Computed values

Task: estimate the PBE result for NbAlN2 (P3m1) (on the lattice of WAlN2).
Answer: density of states within about 0.2 eV of the Fermi level 0.508 states/eV per atom and mean Fermi velocity 2.387 10⁵ m/s

Task: estimate the r2SCAN result for W2CSi (P-6m2).
Answer: elastic constant C13 204.4 GPa, elastic constant C33 612.8 GPa, elastic constant C44 237.4 GPa, Drude plasma energy (mean over directions) 4.216 eV, Drude plasma energy (in the basal plane) 3.534 eV and Drude plasma energy (along c) 5.323 eV

Task: estimate the PET-MAD-S 1.6 (machine-learned potential) result for alpha-diplatinum silicide (biaxially strained by +1.5% in the (001) plane).
Answer: lowest optical phonon at the zone centre (negative if imaginary) 141.6 cm⁻¹

Q: What does PBEsol give for Si2N (P4_2/mnm)?
A: The resistivity times mean free path, ρλ (along c) is 10.77 10⁻¹⁶ Ω m².

Q: What does PBEsol give for Mg3ZnO4 (Pm-3m)?
A: The shear modulus (Hill average) is 111.5 GPa, the Young's modulus (Hill average) is 273.9 GPa, the highest zone-centre vibration of the computed cell is 516.7 cm⁻¹, the energy of mixing from MgO and ZnO in the Fm-3m structure is -6.070 meV/atom, the Poisson's ratio (Hill average) is 0.229 and the longitudinal speed of sound in a polycrystal is 8.442 km/s.

Q: What does PBEsol give for GaCaGeH (P3m1)?
A: The elastic constant C33 is 70.90 GPa, the elastic constant C44 is 39.54 GPa, the Poisson's ratio (Hill average) is 0.195, the longitudinal speed of sound in a polycrystal is 5.038 km/s, the transverse speed of sound in a polycrystal is 3.101 km/s and the elastic Debye temperature is 396.4 K.

Q: What does GW (G0W0@PBE) give for BaCO3 (R3m) (+4.5% uniaxial strain along [0001])?
A: The calculated smallest direct gap is 6.964 eV.